compound	space group	theory	result
hexagonal Laves phase NbFe2	-	rev-vdW-DF2	spin magnetic moment μ_S on the niobium atom 0.10 μ_B; spin magnetic moment μ_S on the iron atom 1.10 μ_B
NbFeSb	F-43m	PBE0	spin magnetic moment μ_S on the niobium atom 0.00 μ_B; spin magnetic moment μ_S on the iron atom 0.00 μ_B
GaNb4S8	F-43m	r²SCAN-L	spin magnetic moment μ_S on the niobium atom 0.08 μ_B
A15 Nb3Al	Pm-3n	optB88-vdW	spin magnetic moment μ_S on the niobium atom 0.00 μ_B
Nb3Au	Pm-3n	LDA	spin magnetic moment μ_S on the niobium atom 0.00 μ_B
C15 NbCo2	Fd-3m	vdW-DF3-opt2	spin magnetic moment μ_S on the niobium atom 0.00 μ_B; spin magnetic moment μ_S on the cobalt atom 0.00 μ_B
NbMn2	P63/mmc	r²SCAN0	spin magnetic moment μ_S on the niobium atom 0.62 μ_B; spin magnetic moment μ_S on the manganese atom 4.21 μ_B